Calculations on the transition state in the aqueous cleavage of the Ge-H bond of GeH(GeH3)2-H (a cluster model of germanium) by water (2 further explicit waters, in pure water, direct path with no adduct; at this point: Ge-O forms, Ge-H breaks and H transfer) with ωB97M-V/SMD//B3LYP-D4 yield a Ge–H(leaving group) Wiberg bond index of 0.76, a charge of the central Ge in Knizia's intrinsic atomic orbital scheme of 0.25 e, a charge of the departing H atom in the intrinsic atomic orbital basis of -0.21 e and a WBI(Ge–O, forming) of 0.16. With r2SCAN+rVV10 on rescaled rev-vdW-DF2 geometries, we obtain for S_Si in δ-Ni₂Si(100) (Ni termination, depth 3.5 Å) (axes b < a < c) (remark: the same calculation in rev-vdW-DF2 missed its lab check on pure metals; the clean slab may be magnetic) a substitutional formation energy E_f (μ_S from gaseous H₂S minus H₂, μ_Si from bulk solid Si) of 1.61 eV. Calculations on a regular Si-Si bond with added H near the interface of Si4O5N2 on Si(001) (1.0 Å into the Si from interface 1) with HSE06 (remark: one site in one model; one charge is only metastable; the defect moves or rebonds away from this site; this method missed its lab check) yield a thermodynamic charge-state transition energy (0/-1) from the top of the silicon valence band of 1.24 eV. Calculations on molybdenum incorporated on the tin sublattice (Mo_Sn) in romarchite (tin monoxide) (with the pure elements as reservoirs) with rev-vdW-DF2 with HSE06 band edges (remark: an unsure finite-size correction; not checked against measurements) yield a defect formation enthalpy with the Fermi energy at midgap of 2.45 eV and a stable charge state q at midgap EF of 1 e. With RPBE//r2SCAN+rVV10, we obtain for the etch step *WOCl3 + *Cl → WOCl4(g) (the W is an adatom, and takes Cl from the terrace) on W(110) with 3.5 Cl per nm² on its terrace (1.13 nm² cell) (remark: not checked against measurements; the products lie above the transition state; the saddle covers only part of the step; the saddle may be that of another motion) an activation barrier relative to the initial state of 0.78 eV and an overall energy barrier, desorption included (largest energy rise from any state to any later state) of 3.38 eV. Calculations on an O atom (neighbours Ga at 1.93 Å (which has 4 O), Ga at 1.99 Å (5 O), Zn at 2.11 Å (5 O), In at 2.17 Å (3 O); 3.02 Å from the defect) at an O vacancy holding one H (charge 0; as H on metal; the missing O was bonded to 1 In and 3 Zn; nearest metals In at 1.6 Å, Zn at 2.2 Å, Zn at 2.3 Å, Zn at 3.0 Å and In at 3.2 Å) in a-InGaZnO₄ with LAK on r2SCAN geometries (remark: not checked against measurements; a learned potential made the glass; it may ionize in a larger cell; this form is never the stable one in HSE06) yield a ¹⁷O isotropic hyperfine coupling constant of -43.6 MHz, a ¹⁷O HFC tensor principal value of least magnitude of -35.7 MHz, a principal value of A(¹⁷O) with the second-largest magnitude of -35.9 MHz and a ¹⁷O HFC tensor principal value of greatest magnitude of -59.1 MHz. Calculations on the reaction Hf(CH3)3* + F* → Hf vacancy + HfF(CH3)3(g) at a top Hf atom (originally bonded to 6 F) on HfF4(100) (1.52 nm² cell) with RPBE//r2SCAN+rVV10 (remark: not checked against measurements) yield a desorption energy of the etching product of -0.62 eV. With r2SCAN, we obtain for an O atom (bonded to 1 In and 2 Ga; 3.21 Å from the defect) at interstitial H (charge +1; as a hydroxyl; nearest metals Ga at 2.5 Å, Zn at 2.6 Å, In at 2.7 Å, Zn at 2.8 Å and In at 3.0 Å) in amorphous In-Ga-Zn-O (In:Ga:Zn = 2:1:1) (remark: such values missed their lab check; a learned potential made the glass; includes a lasting rearrangement of the glass) a nuclear quadrupole coupling constant C_Q of ¹⁷O of 5.95 MHz and an electric field gradient asymmetry parameter of 0.60. With r2SCAN+rVV10, we obtain for a single W atom on unsupported pristine single-layer graphene at 2% equibiaxial tensile strain (at the transition state for passing through) an out-of-plane distance from the centre plane of the sheet of 0.36 angstrom, a Bader effective charge of W, positive for electron loss of 1.69 e, a m_Hirshfeld(W) of 0.69 Bohr magnetons, a net magnetic moment (spin) of 0 Bohr magnetons, a shortest W–C interatomic distance of 1.94 angstrom and an E_def(sheet) of 13.06 eV. With r2SCAN + spin-orbit coupling, we obtain for Lu₃Pd₂Ga₉ [Immm] (r2SCAN structure, axes a < b < c) a G/A (ballistic) across (001) of 0.174 ×10¹⁵ S/m², a G/A (ballistic) across (100) of 0.225 ×10¹⁵ S/m², a G/A (ballistic) across (010) of 0.194 ×10¹⁵ S/m², a G/A (ballistic) across (110) of 0.231 ×10¹⁵ S/m², a G/A (ballistic) across (101) of 0.220 ×10¹⁵ S/m² and a G/A (ballistic) across (011) of 0.205 ×10¹⁵ S/m². Calculations on a surface Al atom (bonded to 6 Ni and 4 Al, and to Mg of the adsorbate; 0.1 Å below the adsorbate-free surface's top heavy atom) beside intact adsorbed MgCp2 on clean (110)-oriented NiAl surface (coverage 1.08 per nm²) with r2SCAN ΔSCF on r2SCAN+rVV10 geometries (remark: its lab check passed, but had no case like this; partly dissociated, with a bond stretched by over 18%; its calibration, in a metal, may not carry over) yield an Al 2p3/2 core-level binding energy (CLBE, Fermi-level reference, aligned to one measured peak) of 72.28 eV. With ωB97M-V/SMD//B3LYP-D4, we obtain for the first transition state in the aqueous cleavage of the Si-O bond of Si(OH)3-OAs(OH)2 (a cluster model of arsenic-doped oxide) by OH⁻ (3 further explicit waters, etchant at 1 mol/L, associative path; at this point: Si-O forms and H transfer) a Si–O(leaving group) Wiberg bond index of 0.72, a charge of the central Si in Knizia's intrinsic atomic orbital scheme of 1.85 e, a charge of the departing O atom in the intrinsic atomic orbital basis of -0.98 e and a WBI(Si–O, forming) of 0.37. Calculations on gaseous ZnMe(OH) with PBE0-D3(BJ) yield a d_Zn-C (central atom-ligand bond) of 1.905 angstrom, a d_Zn-O (central atom-ligand bond) of 1.769 angstrom, an intrinsic atomic orbital partial charge on the central zinc of 1.28 e and a QTAIM charge on the central Zn of 0.99 e. With ωB97M-V//r2SCAN+rVV10, we obtain for AlMe2Cl adsorbed on Si(100)-(2×1), with one Br on each dimer atom (coverage 0.85 per nm², reacted: split into AlCH3ClBr (with Br from the surface, unbound) and CH3 (on Si), 1 Al-C bond opened) (remark: not checked against measurements; counts from the monomer, though the vapour can be largely dimers; other products may be lower) a reactive adsorption energy E_ads vs. gas-phase adsorbate (more negative = stronger binding) of -1.35 eV. Calculations on L21 Ru₂NbAl with r2SCAN + Boltzmann transport (remark: this method missed its lab check; it has a gap in HSE06, so may be no metal) yield an electron mean free path λ at 295 K, from the ρλ product and the phonon-limited resistivity of 45.5 nm and a current-weighted mean electron scattering length λ_mfp at 295 K of 48.7 nm. Calculations on a native carbon interstitial (Cᵢ) in carbon (C) [Fd-3m] (charge +1, spin 1/2, about D2 symmetry, nucleus: C with 4 C at 1.41 to 1.58 Å, 1.41 Å from the atom with the most spin, mean of 4 alike) with HSE06 yield an isotropic HFCC for ¹³C of 18.4 MHz, a b(¹³C) (where A∥ = a + 2b) of 3.60 MHz, an atomic spin population (Voronoi partitioning) of 0.017 electrons, a PAW-sphere s spin population of the atom of 0.002 electrons and a local p-channel spin population (PAW-sphere projection) of 0.002 electrons.